Formula & Space group & System & Method & Lower local-mode energy ħω_⊥ of chlorine transverse to the path (frozen host) [meV] & Vibrational quantum of Cl for the higher of two modes orthogonal to the reaction coordinate (rigid host) [meV] \\
\hline
Ni$_2$Si (dinickel silicide) & Pnma & Cl diffusing interstitially, at the highest saddle for diffusion along [010], Cl next to 6 Ni and 3 Si, host Si displaced off the lattice sites & r2SCAN meta-GGA & 43 & 51 \\